MgCd2O3 [P3m1, No. 156], (11-20) surface, film thickness 5.2 Å by DFT-r2SCAN -> electron affinity 4.03 eV